Computed values

formula  case  functional  remark  result
the gas-phase reaction Ru(C2H5)Cp(CO)2 + Si(NH2)4 → Ru(NHSi(NH2)3)Cp(CO)2 + C2H6  second reactant: a molecular model of an amino group; surface modeled: silicon nitride  ωB97X-D3(BJ)  another of the model's groups binds in the highest saddle, which may lie too low  activation entropy at 298 K and 1 bar relative to the separated reactants on the singlet surface -192.5 J/(mol K); vibrational zero-point component of Δ‡H on the singlet PES referenced to the separated reactants -6.5 kJ mol⁻¹
the gas-phase reaction MoCp2 + HOSiH2OSiH2OH → MoH(OSiH2OSiH2OH)Cp2  second reactant: a molecular model of a pair of neighbouring silanols; surface modeled: silica  ωB97X-D3(BJ)  -  entropy change from separated reactants to the triplet-path TS at 298 K and 1 bar -204.3 J/(mol K); ΔE$_{ZPE}$ (triplet TS minus separated reactants) -1.2 kJ mol⁻¹
gas-phase silylation Ir(MeCp)(chd) + SiH4 → Ir(SiH3)(chd) + MeCpH  MeCpH: 1-methylcyclopentadiene, chd: 1,3-cyclohexadiene  ωB97X-D3(BJ)  -  activation entropy at 298 K and 1 bar relative to the separated reactants on the singlet surface -153.7 J/(mol K); vibrational zero-point component of Δ‡H on the singlet PES referenced to the separated reactants 1.9 kJ mol⁻¹
gas-phase formation of Zr(HCOO)F$_{3}$ and HF from ZrF$_{4}$ and HCOOH by protonolysis  -  ωB97X-D3(BJ)  -  activation entropy at 298 K and 1 bar relative to the separated reactants on the singlet surface -157.1 J/(mol K); vibrational zero-point component of Δ‡H on the singlet PES referenced to the separated reactants 0.6 kJ mol⁻¹
gas-phase reaction HfCpCl3 + SiCl(OSiH3)3 → HfCl4 + Si(OSiH3)3(cyclo[CHCHCHCHCH])  second reactant: a molecular model of a chloride; surface modeled: silica  ωB97X-D3(BJ)  -  activation entropy at 298 K and 1 bar relative to the separated reactants on the singlet surface -259.8 J/(mol K); vibrational zero-point component of Δ‡H on the singlet PES referenced to the separated reactants 4.1 kJ mol⁻¹
the gas-phase oxidative addition Ru(tmm)(CO)2 + Si2H6 → Ru(SiH3)2(tmm)(CO)2  tmm: trimethylenemethane  ωB97X-D3(BJ)  -  activation entropy at 298 K and 1 bar relative to the separated reactants on the singlet surface -173.9 J/(mol K); vibrational zero-point component of Δ‡H on the singlet PES referenced to the separated reactants 6.3 kJ mol⁻¹
gas-phase formation of MoO$_{2}$(CH$_{3}$O)I and HI from MoO$_{2}$I$_{2}$ and CH$_{3}$OH by protonolysis  -  ωB97X-D3(BJ)  -  activation entropy at 298 K and 1 bar relative to the separated reactants on the singlet surface -157.9 J/(mol K); vibrational zero-point component of Δ‡H on the singlet PES referenced to the separated reactants -12.3 kJ mol⁻¹
SiHCl$_{3}$ + Si$_{2}$H$_{6}$ → SiH$_{3}$SiHCl$_{2}$ + SiH$_{3}$Cl (silylation, gas phase)  -  ωB97X-D3(BJ)  -  activation entropy at 298 K and 1 bar relative to the separated reactants on the singlet surface -167.3 J/(mol K); vibrational zero-point component of Δ‡H on the singlet PES referenced to the separated reactants 7.2 kJ mol⁻¹
gas-phase formation of HfHCl$_{3}$ and SiH$_{3}$SiH$_{2}$Cl from HfCl$_{4}$ and Si$_{2}$H$_{6}$ via ligand exchange  -  ωB97X-D3(BJ)  -  activation entropy at 298 K and 1 bar relative to the separated reactants on the singlet surface -163.4 J/(mol K); vibrational zero-point component of Δ‡H on the singlet PES referenced to the separated reactants 6.9 kJ mol⁻¹
gas-phase oxidative addition of H$_{2}$O to Pt(CH$_{3}$)$_{2}$ to form PtH(CH$_{3}$)$_{2}$(OH)  -  ωB97X-D3(BJ)  -  activation entropy at 298 K and 1 bar relative to the separated reactants on the singlet surface -140.8 J/(mol K); vibrational zero-point component of Δ‡H on the singlet PES referenced to the separated reactants -1.4 kJ mol⁻¹
gas-phase silylation Ni(tmeda)Cl2 + Si2H6 → Ni(tmeda)(SiH3)Cl + SiH3Cl  tmeda: tetramethylethylenediamine  ωB97X-D3(BJ)  -  activation entropy at 298 K and 1 bar relative to the separated reactants on the singlet surface -189.1 J/(mol K); vibrational zero-point component of Δ‡H on the singlet PES referenced to the separated reactants 6.5 kJ mol⁻¹
insertion channel of the gas-phase SiH$_{2}$ + WF$_{6}$ reaction leading to W(SiH$_{2}$F)F$_{5}$  -  ωB97X-D3(BJ)  -  activation entropy at 298 K and 1 bar relative to the separated reactants on the singlet surface -122.6 J/(mol K); vibrational zero-point component of Δ‡H on the singlet PES referenced to the separated reactants 8.3 kJ mol⁻¹
ZrCl$_{4}$ + SiHCl$_{3}$ → Zr(SiCl$_{3}$)Cl$_{3}$ + HCl (silylation, gas phase)  -  ωB97X-D3(BJ)  -  activation entropy at 298 K and 1 bar relative to the separated reactants on the singlet surface -158.8 J/(mol K); vibrational zero-point component of Δ‡H on the singlet PES referenced to the separated reactants -5.6 kJ mol⁻¹
the gas-phase abstraction Pt(MeCp)(CH3)3 + H → Pt(cyclo[C(CH2)CHCHCHCH])(CH3)3 + H2  -  ωB97X-D3(BJ)  -  Δ‡S at 298 K and 1 bar (doublet PES, referenced to separated reactants) -95.9 J/(mol K); change in zero-point energy on going from the free reactants to the doublet transition state -6.1 kJ mol⁻¹
gas-phase reaction Si(CH3)3(OCH3) + Si(NH2)(OSiH3)3 → Si(CH3)3(NH2) + Si(OCH3)(OSiH3)3  second reactant: a molecular model of an amino group on oxide; surface modeled: silicon oxynitride  ωB97X-D3(BJ)  -  activation entropy at 298 K and 1 bar relative to the separated reactants on the singlet surface -263.2 J/(mol K); vibrational zero-point component of Δ‡H on the singlet PES referenced to the separated reactants 16.1 kJ mol⁻¹
gas-phase reaction CoCp(CO)2 + Si(OH)4 → Co(OSi(OH)3)(CO)2 + CpH  second reactant: a molecular model of a silanol, in a model with no Si-H; surface modeled: silica  ωB97X-D3(BJ)  -  entropy change from separated reactants to the triplet-path TS at 298 K and 1 bar -143.9 J/(mol K); ΔE$_{ZPE}$ (triplet TS minus separated reactants) -18.5 kJ mol⁻¹
gas-phase formation of ZnH(CH$_{3}$) and CH$_{3}$SiH$_{2}$SiH$_{3}$ from Zn(CH$_{3}$)$_{2}$ and Si$_{2}$H$_{6}$ via ligand exchange  -  ωB97X-D3(BJ)  -  activation entropy at 298 K and 1 bar relative to the separated reactants on the singlet surface -153.8 J/(mol K); vibrational zero-point component of Δ‡H on the singlet PES referenced to the separated reactants 5.8 kJ mol⁻¹
gas-phase reaction Al(CH3CH(CH3)O)(CH3)2 + Si(OCH3)(OSiH3)3 → Al(OSi(OSiH3)3)(CH3CH(CH3)O)(CH3) + C2H6  second reactant: a molecular model of a methoxy group; surface modeled: silica  ωB97X-D3(BJ)  -  activation entropy at 298 K and 1 bar relative to the separated reactants on the singlet surface -273.3 J/(mol K); vibrational zero-point component of Δ‡H on the singlet PES referenced to the separated reactants 5.4 kJ mol⁻¹
the gas-phase reaction Mo(cyclo[CH2CHCHCHCHCHCH])(CO)2 + cyclo[NHSiH2NHSiH2] → MoH(cyclo[CH2CHCHCHCHCHCH])(cyclo[NSiH2NHSiH2])(CO)2  second reactant: a molecular model of a silazane ring of two Si; surface modeled: silicon nitride  ωB97X-D3(BJ)  a structure keeps a stray imaginary mode  activation entropy at 298 K and 1 bar relative to the separated reactants on the singlet surface -172.5 J/(mol K); vibrational zero-point component of Δ‡H on the singlet PES referenced to the separated reactants -8.3 kJ mol⁻¹
gas-phase oxygen atom transfer (OAT) reaction of MoOCl$_{4}$ with CO forming MoCl$_{4}$ and CO$_{2}$  -  ωB97X-D3(BJ)  -  activation entropy at 298 K and 1 bar relative to the separated reactants on the singlet surface -152.3 J/(mol K); vibrational zero-point component of Δ‡H on the singlet PES referenced to the separated reactants 6.6 kJ mol⁻¹
the gas-phase reaction HfCp2Cl2 + cyclo[OSiH2OSiH2OSiH2] → Hf(OSiH2OSiH2OSiH2Cl)Cp2Cl  second reactant: a molecular model of a siloxane ring of three Si; surface modeled: silica  ωB97X-D3(BJ)  -  activation entropy at 298 K and 1 bar relative to the separated reactants on the singlet surface -202.5 J/(mol K); vibrational zero-point component of Δ‡H on the singlet PES referenced to the separated reactants 5.6 kJ mol⁻¹
gas-phase ligand exchange Ti(N(CH3)2)4 + Si2H6 → TiH(N(CH3)2)3 + CH3N(CH3)SiH2SiH3  -  ωB97X-D3(BJ)  -  activation entropy at 298 K and 1 bar relative to the separated reactants on the singlet surface -195.0 J/(mol K); vibrational zero-point component of Δ‡H on the singlet PES referenced to the separated reactants 11.7 kJ mol⁻¹
gas-phase formation of SiH$_{2}$ClCH$_{2}$CH$_{3}$ and Zn(C$_{2}$H$_{5}$)Cl from SiH$_{2}$Cl$_{2}$ and Zn(C$_{2}$H$_{5}$)$_{2}$ via ligand exchange  -  ωB97X-D3(BJ)  -  activation entropy at 298 K and 1 bar relative to the separated reactants on the singlet surface -181.5 J/(mol K); vibrational zero-point component of Δ‡H on the singlet PES referenced to the separated reactants 4.1 kJ mol⁻¹
homogeneous gas reaction in which SiBr4 and AlCl3 swap ligands to yield SiBr3Cl and AlBrCl2  -  ωB97X-D3(BJ)  -  activation entropy at 298 K and 1 bar relative to the separated reactants on the singlet surface -168.4 J/(mol K); vibrational zero-point component of Δ‡H on the singlet PES referenced to the separated reactants 1.8 kJ mol⁻¹
the gas-phase reaction Ru(C2H5)Cp(CO)2 + Si(OH)(NH2)3 → Ru(OSi(NH2)3)Cp(CO)2 + C2H6  second reactant: a molecular model of a silanol on nitride; surface modeled: silicon nitride  ωB97X-D3(BJ)  -  activation entropy at 298 K and 1 bar relative to the separated reactants on the singlet surface -189.4 J/(mol K); vibrational zero-point component of Δ‡H on the singlet PES referenced to the separated reactants -10.3 kJ mol⁻¹
gas-phase oxidative addition Rh(acac)(cod) + HCl → RhH(acac)(cod)Cl  acac: acetylacetonate, cod: 1,5-cyclooctadiene  ωB97X-D3(BJ)  -  activation entropy at 298 K and 1 bar relative to the separated reactants on the singlet surface -144.6 J/(mol K); vibrational zero-point component of Δ‡H on the singlet PES referenced to the separated reactants 3.1 kJ mol⁻¹
gas-phase formation of Pt(CH$_{3}$)Cl(CO)$_{2}$ and SiH$_{2}$ClCH$_{3}$ from Pt(CH$_{3}$)$_{2}$(CO)$_{2}$ and SiH$_{2}$Cl$_{2}$ via ligand exchange  -  ωB97X-D3(BJ)  -  activation entropy at 298 K and 1 bar relative to the separated reactants on the singlet surface -197.6 J/(mol K); vibrational zero-point component of Δ‡H on the singlet PES referenced to the separated reactants 4.2 kJ mol⁻¹
the gas-phase ligand exchange Ti(CH3)Cl3 + SiH2Cl2 → TiCl4 + SiH2ClCH3  -  ωB97X-D3(BJ)  -  activation entropy at 298 K and 1 bar relative to the separated reactants on the singlet surface -198.7 J/(mol K); vibrational zero-point component of Δ‡H on the singlet PES referenced to the separated reactants 10.6 kJ mol⁻¹
the gas-phase silylation CuI + Si2H6 → Cu(SiH3) + SiH3I  -  ωB97X-D3(BJ)  -  activation entropy at 298 K and 1 bar relative to the separated reactants on the singlet surface -142.2 J/(mol K); vibrational zero-point component of Δ‡H on the singlet PES referenced to the separated reactants 4.2 kJ mol⁻¹
the gas-phase protolysis SiHCl3 + (CH3)2NNH2 → SiCl3NHN(CH3)2 + H2  -  ωB97X-D3(BJ)  -  activation entropy at 298 K and 1 bar relative to the separated reactants on the singlet surface -178.0 J/(mol K); vibrational zero-point component of Δ‡H on the singlet PES referenced to the separated reactants -7.3 kJ mol⁻¹
AlF$_{3}$ + SiH$_{2}$Cl$_{2}$ → Al(SiHCl$_{2}$)F$_{2}$ + HF (silylation, gas phase)  -  ωB97X-D3(BJ)  -  activation entropy at 298 K and 1 bar relative to the separated reactants on the singlet surface -146.9 J/(mol K); vibrational zero-point component of Δ‡H on the singlet PES referenced to the separated reactants -0.7 kJ mol⁻¹
gas-phase reaction MoCl5 + SiF(OH)(OSiH3)2 → Mo(OSiF(OSiH3)2)Cl4 + HCl  second reactant: a molecular model of a silanol beside a fluoride; surface modeled: silica  ωB97X-D3(BJ)  -  Δ‡S at 298 K and 1 bar (doublet PES, referenced to separated reactants) -227.8 J/(mol K); change in zero-point energy on going from the free reactants to the doublet transition state -6.9 kJ mol⁻¹